{"compound": "clean GaAs(110) slab", "system": "surface As atom (bonded to 2 Ga, and to O of the adsorbate; 1.2 Å above the adsorbate-free surface's top heavy atom) beside intact adsorbed O2, surface coverage 0.74 nm⁻²", "method": "PBEsol ΔSCF on r2SCAN+rVV10 geometries", "remark": "its lab check passed, but had no case like this; a bond of the surface opens", "core-level As 3d5/2 binding-energy shift (relative to the substrate's own line) [eV]": 0.73}
{"compound": "bare Pt(111)", "system": "As atom (bonded to 3 H, and to Pt of the surface) of intact adsorbed AsH3, coverage 0.94 per nm²", "method": "r2SCAN ΔSCF on r2SCAN+rVV10 geometries", "remark": "not checked against measurements; at best metastable, as a reacted form is lower", "core-level As 3d5/2 binding-energy shift (relative to As bonded to 3 H in gaseous AsH3, after adding the adsorbate-free surface's work function) [eV]": -0.54, "initial-state part of the As 3d5/2 shift (relative to As bonded to 3 H in gaseous AsH3, after adding the adsorbate-free surface's work function) [eV]": 2.79, "final-state (screening) part of the As 3d5/2 shift (relative to As bonded to 3 H in gaseous AsH3, after adding the adsorbate-free surface's work function) [eV]": -3.33}